Compound & Case & Functional & Remark & Valence band maximum below the vacuum level [eV] \\
\hline
LuOBr & 2D slab, two monolayers in the same orientation, bromine above lutetium & rVV10 & - & 7.15 \\
GaInSSe₂ & 2D slab & rev-vdW-DF2 & doubtful & 4.95 \\
Ag₂BrI & 2D slab & LDA & doubtful & 6.22 \\
nickel oxide NiO₂ & 2D slab, two monolayers in the same orientation, oxygen above nickel & LDA & - & 8.19 \\
scandium selenide Sc₂Se₃ & 2D slab, two monolayers in the same orientation, selenium above scandium & r2SCAN & - & 6.65 \\
SiP & sheet, two layers, parallel, P over P & LDA & - & 5.88 \\
GaTeSiAs & 2D slab, 2L, θ = 180°, Te atop Si & rev-vdW-DF2 & doubtful & 5.41 \\
SnMgSi₂O₆ & 2D slab, two monolayers in the same orientation, tin above magnesium & r2SCAN+D3(BJ) & doubtful & 2.59 \\